Computed values

aluminum–ligand bond scission Al(CH3CH(CH2)CH3)F2* → AlF2* + CH3CH(CH2)CH3* on Al/Co-terminated CoAl(110) was studied in RPBE//rev-vdW-DF2 (remark: this method puts whole depositions too far uphill), where its reaction energy (each species adsorbed separately) equals -0.10 eV.
the reaction Mo(CH2CHCH2)Cp(CO)2* → Mo(cyclo[CCHCHCHCH])(CH2CHCH2)(CO)2* + H* on Mo(110) precovered with 1.7 (Cp) per nm² (slab area 1.75 × 10⁻¹⁴ cm² per cell) was studied in harmonic transition-state theory on r²SCAN+rVV10//rev-vdW-DF2 (remark: the same calculation in rev-vdW-DF2 missed its lab check on clean surfaces' barriers; may be too fast, as any rise to the separated fragments isn't counted), where its log10 of the reaction probability per collision from the gas (300 °C, if the layer doesn't block it) equals 0.0.
Within DD-PBE0 on HSE06 geometries, the C_{O}-H_{i} complex in monoclinic hafnia (P2_1/c, No. 14) (charge 0, spin 1/2, on the O site with 3 Hf at a mean 2.08 Å, about C1 symmetry, nucleus: O with 4 Hf at 2.16 to 2.28 Å, 2.88 Å from the atom with the most spin) (remark: this charge is never the stable one; the sign means little, as η is near 1) is found to have a quadrupole coupling eQVzz/h of ¹⁷O of -0.78 MHz.
Within RPBE//rev-vdW-DF2, the reaction MoF5* → MoF4* + F* on Si-terminated Mo5Si3(110) (remark: it probably has a faster way to split; the top lies below the separated reactants or products) is found to have an activation barrier from the adsorbed reactant of -0.01 eV and an energy of the transition state relative to the gas-phase reactant of -1.19 eV.
An H atom (neighbours Ga at 1.66 Å (which has 4 O), In at 2.17 Å (4 O); nearest O at 2.38 and 2.51 Å) at an O vacancy holding one H (charge 0; as H on metal; the missing O was bonded to 2 Ga and 1 Zn; nearest metals Ga at 1.9 Å, Zn at 2.5 Å, Ga at 2.7 Å, Zn at 3.1 Å and Zn at 3.2 Å) in amorphous In-Ga-Zn oxide (In:Ga:Zn = 1:1:2) was studied in HSE06 on r²SCAN geometries (remark: a learned potential made the glass; this form is never the stable one in HSE06), where its net s spin on the atom (in its PAW sphere) equals 0.003 electrons.
Within r2SCAN, Sc_{Ga} in rhombohedral ZnInGaO4 (indium gallium zinc oxide) (R3m, No. 160) is found to have a Bader charge of the Sc atom (defect charge 0) of 2.07 e.
Within HSE06 ΔSCF on r²SCAN geometries, a metal with a share of the trapped electrons at an O vacancy (charge 0) in a-InGaZnO (In:Ga:Zn = 1:3:6) (remark: not checked against measurements; a learned potential made the glass; some sites include a lasting rearrangement of the glass) is found to have a core-level Zn 2p binding-energy shift (relative to its element's mean in the defect-free film, mean over 8 sites where that is Zn) of 0.11 eV, a core-level Zn 2p binding-energy shift (relative to its element's mean in the defect-free film, lowest of 8 sites where that is Zn) of -0.21 eV, a core-level Zn 2p binding-energy shift (relative to its element's mean in the defect-free film, highest of 8 sites where that is Zn) of 0.33 eV and a scatter (1σ) of the core-level Zn 2p binding-energy shift (over 8 sites where that is Zn) of 0.21 eV.
Within CCSD(T)//ωB97X-D3(BJ), dissociative electron attachment to gas-phase WF3Cl3 yielding F⁻ and WF2Cl3 (remark: not checked against measurements; some of this molecule's thresholds have a large triples correction) is found to have a thermochemical threshold energy at 0 K of 0.71 eV.
V_O with added S near the a-HfO2/a-In3GaZn2O8 interface (distance from interface 1 into the amorphous In3GaZn2O8: 0.5 Å) was studied in TASK (remark: one site in one model; one charge is only metastable; the glass itself may hold the carrier; includes a wider rearrangement of the stack; the same calculation in HSE06 missed its lab check), where its transition level above valence band of amorphous In3GaZn2O8 (+3/+2) equals -0.68 eV.
Si randomly substituted for Ir in cubic Ir (iridium) (Fm-3m, No. 225) (12.0 for every 100 atomic sites of the perfect crystal) was studied in PBEsol, where its root-mean-square displacement of the atoms from their lattice sites equals 0.12 Å and its largest principal strain against the perfect crystal at equal volume (in any cell, uncertain by up to 2 points) equals 0.7 %.
Within r²SCAN+rVV10, the band of the bend of OH bonded to Al (mixed with the Al-O stretch of OH bonded to Al; 6 modes per cell) on AlN(10-10) surface with each top-layer Al capped by one OH and each top-layer N by one H (computational cell 0.9 nm² in area) is found to have a share of the named motion in the band of 72 %.
interstitial H in a non-crystalline In-Ga-Zn mixed oxide (In:Ga:Zn = 1:2:1 by moles of metal) (-1 charge, hydroxyl H on an O linked to Zn at 2.02 Å and In at 2.22, 2.28 Å, next O at 1.75 Å from H) was studied in r2SCAN (remark: a learned potential made the glass; this method's wavenumbers just missed their lab check), where its harmonic O-H stretch wavenumber equals 3245 cm-1, its O-H bond length equals 0.989 Å and its Bader charge of H equals 0.61 e.
Within PBEsol on r²SCAN+rVV10 geometries, an MFM capacitor at V = 0 (film: Pca21 Hf0.5Zr0.5O2 (001), both electrodes: Mo (110)) (8 cation planes thick, ordered alloy, bcc Mo strained to fit the film, abrupt single-domain model, polarization counted from cubic fluorite, with 1/2 O removed and 1/2 F added for each outermost cation at its top interface, polarized toward the top interface) (remark: the same calculation in HSE06 missed its lab check) is found to have an electron barrier (interface that the polarization points away from) of 1.40 eV, an electron barrier (interface that the polarization points toward) of 1.26 eV, a hole barrier (interface that the polarization points away from) of 2.64 eV and a hole barrier (interface that the polarization points toward) of 2.78 eV.
Within scalar-relativistic ωB97M-V, the Ne–Tl pair (neutral atoms, isolated) (most stable electronic state found, E = 0 for the dissociated atoms) (remark: not checked against measurements; lacks spin-orbit coupling, which matters here) is found to have an interaction energy (2.6 Å apart) of 0.152 eV, an interaction energy (2.8 Å apart) of 0.056 eV and an interaction energy (3 Å apart) of 0.013 eV.
Within r²SCAN+rVV10, single Y atom on S-deficient freestanding monolayer 1H-WS2, two neighbouring S atoms removed from the top surface (at the site where it settles coming from above, 79 atoms per repeat unit of the sheet) is found to have a highest filled level relative to the vacuum (on the atom's side) of -4.84 eV and a lowest empty level relative to the vacuum (on the atom's side) of -4.19 eV.
(tert-butyl)phosphine adsorbed on Si(110) at 1 ML H coverage (one H on every top-layer Si) (1.25 nm² supercell, gas pressure 10 Pa) was studied in transition-state theory on ωB97M-V//r²SCAN+rVV10 (remark: not checked against measurements), where its log10 of the equilibrium fractional coverage by the intact molecule, ignoring reactions (250 °C) equals -9.0.
The reaction YCl3* + TMEDA(g) → YCl3(TMEDA)* (TMEDA = tetramethylethylenediamine) at a top Y atom (originally bonded to 5 O) on clean bixbyite Y2O3(111) (periodic surface cell, 1.94 nm² in area) was studied in rev-vdW-DF2//r²SCAN+rVV10 (remark: not checked against measurements; a state may be metastable), where its reaction energy of the ligand's uptake equals 0.18 eV.
a perovskite (SrTiO3)_4 cell with Gd occupying 2 of the Sr positions and 1 more left vacant (unstressed, most stable arrangement identified, Pm space group, pseudo-cubic notation with a ≤ b ≤ c) was studied in r²SCAN+rVV10 (remark: not checked against measurements; the cell is polar, so this may be a frozen ferroelectric's response; omits the quantum motion that keeps real SrTiO3 non-polar; includes local shifts around the defects), where its ionic polarization from formal charges equals 28.4 μC/cm².
Within DD-RSH-CAM, Si_{N} in GaN (gallium nitride) (remark: this method missed its lab check on levels) is found to have an emission width at 300 K (hole capture at charge -1) of 0.46 eV.
A C atom (bonded to 3 H and N; one of 8 alike) of intact adsorbed Sn(NMe2)4 on Si3N4 (amorphous, 4.3 NH2 + 4.3 NH per nm²) (surface concentration Γ = 0.86 nm⁻²) was studied in HSE06 ΔSCF on r²SCAN+rVV10 geometries (remark: its lab check passed, but had no case like this; one small patch, and a learned potential made the glass; the surface is metastable, as it has a lower form; partly dissociated, with a bond stretched by over 18%; a bond of the surface opens), where its core-level C 1s binding energy (from the vacuum level of the adsorbate-free surface, calibrated to one measured line) equals 290.13 eV.
tetragonal (P42/nmc) ZrO2 with Y on 12.5% of the cation sites and compensating vacancies on 3.12% of the O sites, with the dopants filling adjacent cation planes in turn, normal to the polar phase's a axis (no applied stress or strain, modeled with a Zr28Y4O62 cell) was studied in r²SCAN+rVV10 (remark: the tetragonal cell is distorted, and is tetragonal only on average), where its density equals 5.957 g/cm³ and its effective polar phonon frequency equals 229 cm-1.
Within harmonic transition-state theory on r²SCAN+rVV10//rev-vdW-DF2, SiI2CH3* → SiICH3* + I* on the Si-terminated tetragonal WSi2(112) surface (remark: the same calculation in rev-vdW-DF2 missed its lab check on barriers) is found to have a log10 of the forward rate constant in s⁻¹ (200 °C) of 8.3, a log10 of the forward rate constant in s⁻¹ (300 °C) of 9.0, a log10 of the forward rate constant in s⁻¹ (400 °C) of 9.5 and a log10 of the backward rate constant in s⁻¹ (300 °C, per site at unit coverages) of 4.2.
The reaction SiH2Cl2(g) → SiH2Cl* + Cl* (dissociative adsorption) at the two atoms of one dimer (bare Ge and bare Ge) on Si(001)-(2×1) with all other surface sites capped by H (slab model with a 2.36 nm² lateral cell) was studied in transition-state theory on r²SCAN+rVV10 (remark: this method missed its lab check on barriers), where its log10 of the rate of crossing the barrier in s⁻¹ (from the gas at 1 Torr, per free site, 400 °C) equals 1.6, its log10 of the rate of crossing the barrier in s⁻¹ (from the gas at 1 Torr, per free site, 600 °C) equals 1.6, its log10 of the rate of crossing the barrier in s⁻¹ (from the gas at 1 Torr, per free site, 800 °C) equals 1.7, its log10 of the rate of crossing the barrier in s⁻¹ (from the gas at 1 Torr, per free site, 1000 °C) equals 1.7, its log10 of the rate constant of crossing the barrier in s⁻¹ (from the adsorbed state, 400 °C) equals 9.7 and its log10 of the rate constant of crossing the barrier in s⁻¹ (from the adsorbed state, 600 °C) equals 10.2.
Within r²SCAN+rVV10, a Cl atom (bonded to 3 Ru of the surface; one of 3 alike) of the adsorbed product of the step TiCl2* → TiCl* + Cl* (earlier: TiCl4 dissociates at its bond to Cl, then the fragment gives Cl to the face) on bare Ru(0001) surface (surface concentration Γ = 0.99 nm⁻²) (remark: the product may have lower forms) is found to have a shortest bond length Cl-Ru (to the surface) of 2.46 Å, a longest bond length Cl-Ru (to the surface) of 2.49 Å and a height above the adsorbate-free surface's top heavy atom of 1.9 Å.